tantalum manganese iron phosphide Ta8MnFeP2 (space group P422), 1:1 superlattice by PBEsol -> calculated VBM–CBM gap 0.00 eV
Ca2MgBeSb2H2 (space group P3m1), 3 + 3 superlattice by LDA -> calculated VBM–CBM gap 0.51 eV
barium calcium magnesium antimonide BaCaMg4Sb4 (space group Cmme), 2:2 superlattice by PBE0 -> calculated VBM–CBM gap 1.30 eV
Cs3Rb3TeSe5 (space group P31m), 1:1 superlattice by N12-SX -> calculated VBM–CBM gap 1.77 eV
calcium molybdenum tungsten oxide Ca2MoWO8 (space group I-4), 1:1 superlattice by HSE06 -> calculated VBM–CBM gap 5.28 eV
lanthanum palladium platinum germanide La2PdPtGe4 (space group Amm2), 1:1 superlattice by AM05 -> calculated VBM–CBM gap 0.00 eV
lead tin selenide Pb3SnSe4 (space group C2/m) by LAK -> calculated VBM–CBM gap 0.63 eV
Sr4CaCdN2Bi2 (space group P4/mmm), 1:1 superlattice by r2SCAN -> calculated VBM–CBM gap 0.00 eV
Mo3WTe2S2Se4 (space group Pm), 4:4 superlattice by r²SCANh -> calculated VBM–CBM gap 1.04 eV
intermetallic TiTaWCo (space group F-43m) by PBEsol -> calculated VBM–CBM gap 0.00 eV
sodium strontium sulfide Na2SrS2 (space group P-3m1) by HSE06 -> calculated VBM–CBM gap 3.96 eV
intermetallic NbW5 (space group C2/m) by HSE06 -> calculated VBM–CBM gap 0.00 eV
intermetallic CrFeCoRu (space group Pmm2), 4:4 superlattice by PBEsol (remark: doubtful) -> calculated VBM–CBM gap 0.00 eV
Co2GaGe (space group Fm-3m) by HSE03 -> calculated VBM–CBM gap 0.00 eV
chalcopyrite CdSiP2 by HSE06 -> calculated VBM–CBM gap 2.04 eV [experiment: band gap 2.1 eV (chalcopyrite, 77 K, pseudodirect)]
copper nickel oxide CuNiO2 (space group P-4m2), 2:2 superlattice by HSEsol -> calculated VBM–CBM gap 0.00 eV [experiment: CuNiO2 (phase not stated): band gap 2.4 eV (sol-gel film, grain size 115 nm)]
ordered ZnSe0.5S0.5 (space group P4/mmm), 1:1 superlattice by HSE06 -> calculated VBM–CBM gap 0.00 eV
Mg3ZnSe2Te2 (space group Pmm2) by r²SCANh -> calculated VBM–CBM gap 2.65 eV
Ru2Si (space group Pnma) by HSE06 -> calculated VBM–CBM gap 0.00 eV
ordered InSe0.5S0.5 (space group P4/mmm), 1:1 superlattice by LDA (VWN) -> calculated VBM–CBM gap 0.00 eV
MnSeS (space group P3m1), 1:1 superlattice by HSE06 -> calculated VBM–CBM gap 0.00 eV
LuTaN2 (space group P63/mmc) by HSE06 (remark: doubtful) -> calculated VBM–CBM gap 0.25 eV
BSe, two-dimensional crystal, double layer, 180° relative rotation, Se facing a hollow of the other layer by HISS -> calculated VBM–CBM gap 3.73 eV
rubidium aluminum sulfide RbAlS2 (space group Ama2) by HSE06 -> calculated VBM–CBM gap 4.22 eV